Within DFT-r2SCAN, Ge1 O5 Sn1 Sr1 (C2/c) is found to have a static permittivity of 11.2.
Within r²SCAN and r²SCAN+rVV10, In2SeS (P3m1) is found to have a static permittivity of 9.6.
Ba4SrMn2O9 (P321) was studied in r²SCAN+U and HSE06, where its static permittivity equals 15.9.
double perovskite Y$_2$NiMnO$_6$ was studied in r²SCAN+U and HSE06, where its static permittivity equals 16.7.